{"formula": "(101) surface of α-cristobalite SiO2 with a single-silanol density of 4.9 nm⁻²", "case": "C atom (in C2H6Al; bonded to 2 H, C and Al) of the adsorbed product of the step O-AlEt2* → O-AlHEt* + CH2=CH2 (earlier: AlEt3 monomer binds at O-H and loses Et as C2H6), surface concentration Γ = 0.61 nm⁻²", "xc": "r2SCAN ΔSCF on r2SCAN+rVV10 geometries", "remark": "not checked against measurements; the product may have lower forms", "core-level C 1s binding-energy shift (relative to C bonded to 2 H, C and Al in gaseous AlEt3) [eV]": -0.50, "initial-state part of the C 1s shift (relative to C bonded to 2 H, C and Al in gaseous AlEt3) [eV]": -0.05, "final-state (screening) part of the C 1s shift (relative to C bonded to 2 H, C and Al in gaseous AlEt3) [eV]": -0.45}
{"formula": "monoclinic HfO2(-111) fluorinated to 18.3 F atoms/nm²", "case": "C atom (bonded to 3 H and N; one of 8 alike) of intact adsorbed Sn(NMe2)4, surface concentration Γ = 0.76 nm⁻²", "xc": "HSE06 ΔSCF on r2SCAN+rVV10 geometries", "remark": "not checked against measurements; the surface is metastable, as it has a lower form; a bond of the surface opens", "core-level C 1s binding-energy shift (relative to C bonded to 3 H and N in gaseous Sn(NMe2)4) [eV]": 1.70}
{"formula": "Cl/Si(100)-(2×1) (1 ML, one Cl per dimer atom)", "case": "C atom (in C13H17HfO; bonded to 3 C and Hf; one of 2 alike) of reacted Hf(MeCp)2Me(OMe) (split into C13H17ClHfO (with Cl from the slab, with no bond to the surface) and CH3 (on Si)), surface concentration Γ = 0.42 nm⁻²", "xc": "PBEsol ΔSCF on r2SCAN+rVV10 geometries", "remark": "not checked against measurements; other products may be lower", "core-level C 1s binding-energy shift (relative to C bonded to 3 C and Hf in gaseous Hf(MeCp)2Me(OMe)) [eV]": -0.52}